{"compound": "Au₂PdTi", "space_group": "Pmmn, no. 59", "method": "PET-OMat-S (machine-learned potential)", "ΔEf [eV per atom]": -0.48}
{"compound": "Sc₃SiTe₅Y₂", "space_group": "C2/m, no. 12", "method": "HSE06", "remark": "doubtful: it includes the strain energy of another functional's geometry", "ΔEf [eV per atom]": -1.39}
{"compound": "HfZr3Se4H8", "space_group": "R3m", "method": "PET-OMAD-S (machine-learned potential)", "ΔEf [eV per atom]": -0.87}
{"compound": "GeIn₂La₃", "space_group": "P-3m1, no. 164", "method": "vdW-DF3-opt1", "remark": "doubtful: it includes the strain energy of another functional's geometry", "ΔEf [eV per atom]": -0.59}
{"compound": "Te₃V₂", "space_group": "C2/m, no. 12", "method": "PET-MAD-S 1.6 (machine-learned potential)", "remark": "doubtful: it includes the strain energy of another functional's geometry", "ΔEf [eV per atom]": -0.38}
{"compound": "BaLaNiO4", "space_group": "Cmcm", "method": "r2SCAN-L", "remark": "doubtful: it includes the strain energy of another functional's geometry", "ΔEf [eV per atom]": -2.52}
{"compound": "Au₃Bi₂In", "space_group": "Cmcm, no. 63", "method": "rSCAN", "remark": "doubtful: it includes the strain energy of another functional's geometry", "ΔEf [eV per atom]": -0.10}
{"compound": "Ga₂Hf₃Ni₄Sb₂Zr", "space_group": "C2, no. 5", "method": "SevenNet-l3i5 (machine-learned potential)", "ΔEf [eV per atom]": -0.65}
{"compound": "Hf4SiGe3", "space_group": "Pm-3m", "method": "RPA@r2SCAN", "ΔEf [eV per atom]": -0.55}
{"compound": "Au₂NiSc₃", "space_group": "P-3m1, no. 164", "method": "PBEsol", "ΔEf [eV per atom]": -0.69}
{"compound": "Ta3VPt4", "space_group": "Fmm2", "method": "r2SCAN+D3(BJ)", "ΔEf [eV per atom]": -0.68}
{"compound": "HfZr2Ru3Co3Al3", "space_group": "Imm2", "method": "r2SCAN+rVV10", "ΔEf [eV per atom]": -0.64}
{"compound": "Al₄NiPt₂", "space_group": "R-3m, no. 166", "method": "HSE06", "remark": "doubtful: it includes the strain energy of another functional's geometry", "ΔEf [eV per atom]": -1.01}
{"compound": "O₆Ta₂Ti", "space_group": "P4₂/mnm, no. 136", "method": "HSE06", "remark": "doubtful: it includes the strain energy of another functional's geometry", "ΔEf [eV per atom]": -2.89}
{"compound": "CsRb₃Se₁₂", "space_group": "P1, no. 1", "method": "MS-B86bl", "remark": "doubtful: it includes the strain energy of another functional's geometry", "ΔEf [eV per atom]": -0.53}
{"compound": "Ga₄RhSc₅", "space_group": "P4/mmm, no. 123", "method": "GAM", "remark": "doubtful: it includes the strain energy of another functional's geometry", "ΔEf [eV per atom]": -0.68}
{"compound": "Au₄Si", "space_group": "C222₁, no. 20", "method": "r2SCAN", "ΔEf [eV per atom]": -0.02}
{"compound": "Fe3Co2Ni", "space_group": "P3m1", "method": "PBEsol", "remark": "not the ground state", "ΔEf [eV per atom]": 0.07}
{"compound": "Bi₂In₂Sb₂Te₉", "space_group": "C2/m, no. 12", "method": "rVV10", "ΔEf [eV per atom]": -0.19}
{"compound": "K2MgGeS4", "space_group": "C2", "method": "PBEsol", "ΔEf [eV per atom]": -1.06}
{"compound": "Al₈Rh", "space_group": "I4/mmm, no. 139", "method": "HSE06", "remark": "doubtful: it includes the strain energy of another functional's geometry", "ΔEf [eV per atom]": -0.26}
{"compound": "MgZrCo", "space_group": "Cmcm", "method": "MACE-MPA-0 (machine-learned potential)", "remark": "doubtful: it relaxed to a cell whose proportions differ from the given one's by over 8%", "ΔEf [eV per atom]": -0.20}
{"compound": "AuCuPd₃", "space_group": "C2/c, no. 15", "method": "BLYP", "remark": "doubtful: it includes the strain energy of another functional's geometry", "ΔEf [eV per atom]": -0.01}
{"compound": "Au6Cu5", "space_group": "Immm", "method": "MACE-MPA-0 (machine-learned potential)", "ΔEf [eV per atom]": -0.01}